1. WMoO6 (P4mm), neutral O vacancy (next to 1 Mo), 32-atom cell: PBEsol+U (remark: doubtful) net spin moment of the cell 0.443 μB, largest spin moment on one atom 0.223 μB
2. calcite (CaCO3), neutral Ca vacancy, cell size N_atoms = 40: DFT-LDA net spin moment of the cell 1.986 μB, largest spin moment on one atom 0.127 μB
3. Ge3Si3N8 (R3), neutral N vacancy (next to 1 Ge and 2 Si), cell size N_atoms = 28: optB86b-vdW net spin moment of the cell 0.999 μB, largest spin moment on one atom 0.192 μB
4. LiInO2 (I41/amd), Ti atom occupying an In lattice site, Ti doping level: 25%: r²SCAN (remark: doubtful: the moment doesn't fit the electron count, so bands are partly filled on this k-mesh) net spin moment of the cell 0.819 μB, largest spin moment on one atom 0.663 μB
5. Sc2InAlO6 (R3), Pb atom occupying an Al lattice site, 1 of 4 replaced: r2SCAN+rVV10 net spin moment of the cell 1 μB, largest spin moment on one atom 0.144 μB
6. Al2PAs (P-4m2), neutral Al vacancy, cell size N_atoms = 32: PBE+D3(BJ) (remark: doubtful: the moment doesn't fit the electron count, so bands are partly filled on this k-mesh) net spin moment of the cell 1.667 μB, largest spin moment on one atom 0.161 μB
7. AlB5N6 (P31m), neutral B vacancy (site 2 of 2), cell size N_atoms = 36: GGA-PBE net spin moment of the cell 3 μB
8. InGa3Se3S (P3m1), Cl atom occupying a Se lattice site (site 1 of 3), 1 of 12 replaced: PBE+D3 (remark: doubtful: the moment doesn't fit the electron count, so bands are partly filled on this k-mesh) net spin moment of the cell 0.556 μB, largest spin moment on one atom 0.100 μB
9. KMgScN2 (P-4m2), neutral Mg vacancy, 40-atom cell: r²SCAN net spin moment of the cell 2 μB, largest spin moment on one atom 0.297 μB
10. fergusonite YTaO4 (C2/c), neutral Ta vacancy, cell size N_atoms = 24: GGA-PBE net spin moment of the cell 4.998 μB
11. GeSiO4 (Pmn21), N atom occupying an O lattice site (next to 1 Ge and 2 Si), N doping level: 12.5%: MS2 net spin moment of the cell 1 μB, largest spin moment on one atom 0.310 μB
12. InGaP2 (P3m1), neutral In vacancy, cell size N_atoms = 36: WC (remark: doubtful) net spin moment of the cell 0.249 μB, largest spin moment on one atom 0.045 μB
13. NaLaZr2O6 (Imm2), neutral La vacancy, cell size N_atoms = 40: GGA-PBEsol net spin moment of the cell 3 μB, largest spin moment on one atom 0.223 μB
14. SnGeO4 (I41/a), In substituting for Ge, 25% In: B3LYP (remark: doubtful) net spin moment of the cell 0.235 μB, largest spin moment on one atom 0.031 μB
15. MgZnAl4O8 (F-43m), neutral Al vacancy, cell size N_atoms = 28: GGA-PBEsol net spin moment of the cell 3 μB, largest spin moment on one atom 0.391 μB
16. fluorite-type CrH2, Hf atom occupying a Cr lattice site, 1 of 8 replaced: AM05 (remark: not the ground state; doubtful) net spin moment of the cell 6.832 μB
17. GaAl3O6 (R3), neutral Ga vacancy, cell size N_atoms = 40: GGA-PBE net spin moment of the cell 3 μB, largest spin moment on one atom 0.411 μB
18. LiC (Immm), Ga substituting for C, 1 in 16: GGA-PBE net spin moment of the cell 1 μB, largest spin moment on one atom 0.266 μB
19. SnSi5C6 (P3m1), neutral C vacancy (site 3 of 6), cell size N_atoms = 36: PBE+D3(BJ) (remark: doubtful) net spin moment of the cell 0.395 μB, largest spin moment on one atom 0.100 μB
20. willemite-II Si3N4, neutral N vacancy, cell size N_atoms = 28: GGA-PBE net spin moment of the cell 1 μB, largest spin moment on one atom 0.100 μB
21. β-Sn3N4 (P63/m), Ga substituting for Sn, 1 in 12: PBE+D3 (remark: doubtful) net spin moment of the cell 0.000 μB, largest spin moment on one atom 0.000 μB
22. HfZrSi2O8 (I-4m2), Ta atom occupying a Hf lattice site, 1 of 4 replaced: GGA-PBE net spin moment of the cell 1 μB
23. Mo2S3Se (P-3m1), Sb atom occupying a Se lattice site, 1 of 6 replaced: PBE+D3(BJ) (remark: doubtful) net spin moment of the cell 0.500 μB, largest spin moment on one atom 0.072 μB
24. Ba2ZrSnO6 (P4/mmm), In atom occupying a Sn lattice site, 1 of 4 replaced: vdW-DF-cx (remark: doubtful) net spin moment of the cell 0.020 μB, largest spin moment on one atom 0.001 μB